DFT results

crystal  system  theory  remark  result
2L MoSSe (SMoSe–SeMoS, AbA BcB stacking)  atomic planes listed from the bottom, A/B/C for anions and a/b/c for cations  optB86b-vdW  not checked against measurements  electrostatic potential step Δφ across the slab (vacuum above minus below) -37.9 mV; wavenumber of the rigid-layer shear mode 18.4 cm^-1; out-of-plane rigid-layer mode frequency 31.4 cm^-1; K-point splitting of the top two valence bands 45 meV; mean on-site electrostatic potential of the top layer with respect to that of the bottom layer -35.1 mV
single gas-phase pair of neutral Sc and Ti atoms  for the lowest-energy unrestricted determinant found  scalar-relativistic LDA  unlike r2SCAN's  N↑ − N↓ at 1.2 Å separation 1; N↑ − N↓ at 2 Å separation 1
adsorbed PF₃ on Mo(110) with preadsorbed N at 4.6 atoms/nm²  slab cell with a surface area of 1.75 nm²  rev-vdW-DF2  the search may have missed a lower arrangement of the layer  shortest P-Mo distance (adsorbate P, surface Mo) 2.36 Å; d(F–P) in the adsorbate 1.59 Å
wurtzite AlN co-doped with Zn (16.7% of cation sites) and Ti (16.7% of cation sites)  film orientation (0001), -2% biaxial strain, single quasi-random Al₃₂Zn₈Ti₈N₄₈ supercell, mono-domain  PBEsol  not checked against measurements  second-order elastic constant C11 342 GPa; second-order elastic constant C12 160 GPa; second-order elastic constant C13 127 GPa; second-order elastic constant C33 331 GPa; second-order elastic constant C44 79 GPa
bare (0001) face of beta-Si₃N₄  surface N atom (bonded to N and 2 Si; 0.9 Å below the adsorbate-free surface's top heavy atom) beside adsorbed atomic O, adsorption density 0.67 nm⁻²  HSE06 ΔSCF on r²SCAN+rVV10 geometries  its lab check passed, but had no case like this; the surface is metastable, as it has a lower form; a bond of the surface opens  BE(N 1s) relative to E_vac of the surface prior to adsorption (single-line experimental calibration) 404.05 eV; N 1s relative binding energy (substrate line set to zero) 1.39 eV
amorphous indium zinc oxide with an atomic In:Zn ratio of 1:1  Zn atom (neighbours O at 1.96, 1.97 and 1.98 Å; H at 1.76 Å; nearest metal Zn at 2.76 Å; 1.76 Å from the defect) at an O vacancy holding one H (charge +1; as H on metal; the missing O was bonded to 1 In and 3 Zn; nearest metals Zn at 1.7 Å, In at 2.2 Å, Zn at 2.4 Å, Zn at 2.5 Å and In at 3.3 Å)  HSE06 on r²SCAN geometries  such values missed their lab check; a learned potential made the glass  QCC C_Q for Zn-67 10.7 MHz; quadrupole asymmetry parameter η 0.68
polar orthorhombic HfO₂ with Ce substituting for 6.25% of the cations  Hf₃₀Ce₂O₆₄ SQS supercell, one configuration, matched to the polar phase's (111) plane at -3% biaxial strain, own lowest-energy orientation  r²SCAN+rVV10  -  mean q_B(Ce) 2.41 e; mean q_B(Hf) 2.72 e; mean q_B(O) -1.35 e
a-In–Ga–Zn–O with cation ratio In:Ga:Zn = 5:1:3  Ga atom (bonded to 4 O; 3.81 Å from the defect) at an O vacancy (charge 0; the missing O was bonded to 3 In and 1 Zn; nearest metals Zn at 1.6 Å, In at 2.0 Å, In at 2.2 Å, In at 2.4 Å and In at 3.6 Å)  r2SCAN  such values missed their lab check; a learned potential made the glass; it may ionize in a larger cell  nuclear quadrupole coupling constant C_Q of ⁷¹Ga 14.0 MHz; quadrupole asymmetry parameter η 0.70
shorted capacitor of wurtzite Al0.67Sc0.33N (0001) on Pt(111) and under Ti-ended TiN(111)  8 cation planes thick, ordered alloy with zigzag chains of the rarer cation, fcc Pt and rock-salt TiN strained to fit the film, abrupt single-domain model, polarized toward the top interface  LDA on r²SCAN+rVV10 geometries  not checked against measurements; the top electrode is strained by up to 5.6%  out-of-plane electric field E_z inside the film (negative if antiparallel to P) -0.9 MV/cm
amorphous indium zinc oxide with an atomic In:Zn ratio of 1:2  O atom (bonded to 2 In and 2 Zn; 2.87 Å from the defect) at an O vacancy holding two H (charge 0; as two H on metals; the missing O was bonded to 4 In; nearest metals In at 2.3 Å, In at 2.6 Å, In at 2.6 Å, In at 2.8 Å and Zn at 3.0 Å)  r2SCAN  not checked against measurements; a learned potential made the glass; with the core hole its sign may differ  initial-state contribution to the O 1s binding energy shift from the average over O atoms in the defect-free film 0.43 eV; initial-state O 1s core-level binding energy shift relative to the same atom in the defect-free structure 0.00 eV
SnO2 (P42/mnm) with Zr on 2.08% of the Sn sites (5.7×10²⁰ cm⁻³)  periodic array of neutral dopants, at the undoped r2SCAN lattice, no spin-orbit coupling  LAK on r²SCAN geometries  not checked against measurements  M_rms·V_cell for dopant scattering of electrons (q = 0.57 Å⁻¹, states 1.07 eV from E_c) 62 eV Å³
amorphous gallium zinc oxide with an atomic Ga:Zn ratio of 1:2  Ga atom (neighbours O at 1.82, 1.84, 1.87 and 1.88 Å; nearest metal Zn at 2.85 Å), pristine, quenched model 2  r2SCAN  not checked against measurements; a learned potential made the glass  initial-state contribution to the Ga 1s binding energy shift from the average over Ga atoms in the defect-free film -0.35 eV